Simulation summary

HSE06 run on silicon vacancy close to the interface between a SiO2 overlayer and 4H-SiC(1-100), 1.1 Å into the 4H-SiC from interface 2, at a site bonded to 3 C + 1 O (remark: one site in one model; the defect moves or rebonds away from this site; this method missed its lab check) finished: position of the +2/+1 charge transition level relative to the valence-band maximum of 4H-SiC = 1.35 eV, +2/+1 ionization level below the CBM of 4H-SiC = 1.78 eV, +2/+1 CTL referenced to the VBM of amorphous SiO2 = 3.85 eV, E_CBM(a-SiO2) − ε(+2/+1) = 3.62 eV, position of the +1/0 charge transition level relative to the valence-band maximum of 4H-SiC = 1.80 eV, +1/0 ionization level below the CBM of 4H-SiC = 1.33 eV